First-principles data

CH3CNHCH adsorbed on CoSi2(110) exposing both Co and Si atoms was studied in optB88-vdW//rev-vdW-DF2 (remark: the same calculation in rev-vdW-DF2 missed its lab check), where its ΔE_form with CH4, NH3 and H2 gases as the energy reference equals 2.89 eV.
Within optB88-vdW//rev-vdW-DF2, the reaction Hf(N(CH3)2)3Cp(g) + 13/2 SiH2I2(g) → HfSi(s) + SiI4(g) + 4 C2H4(g) + 9/2 SiI2(g) + 3 HCN(g) + 17/2 H2(g) (remark: this method missed its lab check, putting depositions too far uphill) is found to have a reaction energy (electronic) of 13.73 eV, a reaction Gibbs energy at 200 °C with all gaseous species at partial pressures of 1 bar of 3.50 eV, a reaction Gibbs energy at 300 °C with all gaseous species at partial pressures of 1 bar of 1.63 eV and a reaction Gibbs energy at 400 °C with all gaseous species at partial pressures of 1 bar of -0.23 eV.